DFT results

r²SCAN ΔSCF on r²SCAN+rVV10 geometries gives a surface Ta atom (bonded to 5 N, and to O and N of the adsorbate; 0.2 Å below the adsorbate-free surface's top heavy atom) beside intact adsorbed N2O on clean c-TaN(100) with a distorted structure (coverage 0.65 per nm²) (remark: its lab check passed, but had no case like this; the thin slab distorts; the surface is metastable, as it has a lower form; the slab is probably too thin, so it may be 0.4 eV off; its calibration, in a metal, may not carry over; at best metastable, as a reacted form is lower) a Ta 4f7/2 binding energy (referenced to the Fermi level, calibrated to one measured line) of 24.69 eV.